First-principles data

Zr2MoTiSi4 [Pm, monoclinic] was studied in r2SCAN, where its ΔEf equals -0.70 eV/atom.
TlBiCl6 [P312, trigonal] (on the lattice of InBiCl6) was studied in HSE06+D3 (remark: without LO-TO splitting), where its ω_max(Γ) equals 256 cm⁻¹.
AgBGeO4 [I-4, tetragonal] was studied in r2SCAN (remark: doubtful), where its hole effective mass mh* harmonically averaged over directions equals 3.275 mₑ.
Na2TlCl3 [Immm, orthorhombic] was studied in HSE06 (remark: without LO-TO splitting), where its ω_max(Γ) equals 170 cm⁻¹.
Within r2SCAN, Mg3Hg3Zn2O8 [P4mm, tetragonal] (on the lattice of Mg3Cd3Zn2O8) is found to have a N(E) within ~0.4 eV of EF of 0.064 states/eV per atom.
MnNi5 [P4/mmm, tetragonal] was studied in LDA (remark: not the ground state), where its magnetic moment per atom equals 0.88 μ_B/atom.
Within PBEsol, TaZr3Ti2N6 [P-3m1] is found to have a bulk elastic modulus of 287 GPa.
Within SCAN, RbAgSe [P6_3/mmc, hexagonal] is found to have a CBM effective mass of 0.08 mₑ.